CuAl2 in I4/mcm, free-standing 1.84 nm thick (110) film, 17 atomic layers, both faces Al-terminated and cut 1.35 Å above the next Al layer, with 4.9 N atoms/nm² adsorbed in an ordered layer on the top face / DFT-r2SCAN (remark: not checked against measurements) / nitrogen adsorption energy ΔE_ads per adatom (referenced to ½ N2, negative if favorable, without zero-point correction): -0.95 eV
Mo in Im-3m, #229, free-standing (100) slab, 1.1 nm thick,, thickness: 7 atomic layers, adsorbate: N (ordered, top side only), coverage: 10.1 atoms/nm² / PBEsol on rescaled r2SCAN geometries (remark: not checked against measurements) / nitrogen adsorption energy ΔE_ads per adatom (referenced to ½ N2, negative if favorable, without zero-point correction): -2.23 eV
TiSi2 in Fddd, #70, free-standing (001) slab, 1.7 nm thick,, a < b < c, 8 atomic layers thick, ordered N adlayer on the top surface at 5.1 atoms/nm² / DFT-r2SCAN (remark: not checked against measurements; magnetic here, unlike the bulk, perhaps spuriously) / nitrogen adsorption energy ΔE_ads per adatom (referenced to ½ N2, negative if favorable, without zero-point correction): -1.57 eV
TiN in Fm-3m, free-standing 0.64 nm thick (100) film, 3 atomic layers, with 5.6 N atoms/nm² adsorbed in an ordered layer on the top face / DFT-r2SCAN (remark: not checked against measurements; the adsorbed layer is unstable against desorbing as molecules) / nitrogen adsorption energy ΔE_ads per adatom (referenced to ½ N2, negative if favorable, without zero-point correction): 1.23 eV